silicon-rich amorphous SiN:H containing 13 at.% hydrogen (modeled as Si52N56H16), reaction Si-Si + HCl → Si-Cl + H-Si of one molecule with one Si-Si bond, scissile homonuclear Si–Si bond of 2.43 Å, picked for low TS energy, attacked Si bound to 3 N and 1 Si, leaving Si bound to 1 H, 2 N and 1 Si at angles of 106°, 110° and 117° to the bond by rev-vdW-DF2 on r2SCAN+rVV10 geometries (remark: barely checked against measurements; the glass is a bond-switching model; probably about 0.2 eV too low, to judge by coupled cluster on molecules; the highest of 2 saddles; the attacked bond doesn't fully break; a higher saddle may lie on the way) => reaction barrier measured from the free molecule and the empty glass 0.81 eV, barrier height from the molecule's lowest-energy configuration adjacent to the bond 1.24 eV
organosilicate glass (SiCOH) with CH2 as a quarter of its bridges (modelled as Si32C16O48H32), reaction Si-C + H2S → Si-SH + H-C of one molecule with one Si-C bond, lowest found in a search over such bonds by r2SCAN+rVV10 (remark: barely checked against measurements; the glass is a bond-switching model; probably about 0.2 eV too low, to judge by coupled cluster on molecules) => reaction barrier measured from the free molecule and the empty glass 1.77 eV
Si(111) terminated with one F per outermost Si atom, etch step (*Si)SiF3 + Cl(g) → *Si• + SiClF3(g) (Cl• breaking the last Si-Si back bond; once the site has reacted with 2 F2), 1.15 nm² slab cell by rev-vdW-DF2//r2SCAN+rVV10 (remark: r2SCAN+rVV10 missed its lab check on barriers; an adsorbed atom starts beneath the surface; semilocal DFT tends to lower or remove radicals' barriers; without the halogen atom's spin-orbit coupling) => ETS relative to the separated reactants -0.12 eV
organosilicate glass (SiCOH) with CH3/Si = 1 (Si22C22O33H66 model), reaction Si-O + H2S → Si-SH + H-O of one molecule with one Si-O bond, one bond chosen for a low TS, 1.63 Å long, coordination 3 O + 1 C at the attacked Si and 2 Si at the leaving O, angle at that O 132° by PBE0-D3(BJ) on r2SCAN+rVV10 geometries (remark: barely checked against measurements; the glass is a bond-switching model; probably about 0.2 eV too low, to judge by coupled cluster on molecules) => reaction barrier measured from the free molecule and the empty glass 1.33 eV, barrier height from the molecule's lowest-energy configuration adjacent to the bond 1.75 eV
hydrogenated amorphous silicon (a-Si:H) containing 10% hydrogen (H12Si108 supercell), reaction Si-H + H2S → Si-SH + H2 of one molecule with one Si-H bond, representative 1.49 Å Si–H bond, attacked Si with 2 H + 2 Si neighbours, leaving H with 1 Si by rev-vdW-DF2 on r2SCAN+rVV10 geometries (remark: barely checked against measurements; a learned potential made the glass; some cells of the glass have a lower form; probably about 0.2 eV too low, to judge by coupled cluster on molecules) => reaction barrier measured from the free molecule and the empty glass 1.54 eV
amorphous SiO_x (x = 1.75) in a supercell of composition Si40O70, reaction Si-Si + H2 → Si-H + H-Si of one molecule with one Si-Si bond, typical-bond average, N = 2 by rev-vdW-DF2 on r2SCAN+rVV10 geometries (remark: barely checked against measurements; the glass is a bond-switching model; probably about 0.2 eV too low, to judge by coupled cluster on molecules; many such bonds gave no path) => reaction barrier measured from the free molecule and the empty glass 2.60 eV, barrier height from the molecule's lowest-energy configuration adjacent to the bond 2.70 eV
MgSiO3 glass, reaction Mg-O + NH3 → Mg-NH2 + H-O of one molecule with one Mg-O bond, one representative site: d(Mg–O) = 2.19 Å, attacked Mg neighbors 6 O, leaving O neighbors 1 Si + 3 Mg, ∠Mg–O–X = 90°, 90°, 99° from this bond by r2SCAN+rVV10 (remark: barely checked against measurements; a learned potential made the glass; other bonds change too; probably about 0.2 eV too low, to judge by coupled cluster on molecules; the search is unsure in glasses with a metal; leaves out any barrier to the bond's final parting; a higher saddle may lie on the way) => reaction barrier measured from the free molecule and the empty glass 1.92 eV
Si40C44H60 model of a-SiC:H at 42 at% H, reaction Si-C + HCl → Si-Cl + H-C of one molecule with one Si-C bond, at one 1.89 Å Si–C bond chosen for a low-energy product, with the attacked Si bonded to 4 C and the leaving C bonded to 1 H and 3 Si at 84°, 113° and 116° to the bond by r2SCAN on r2SCAN+rVV10 geometries (remark: barely checked against measurements; the glass is a bond-switching model; probably about 0.2 eV too low, to judge by coupled cluster on molecules) => reaction barrier measured from the free molecule and the empty glass 1.85 eV, barrier height from the molecule's lowest-energy configuration adjacent to the bond 1.50 eV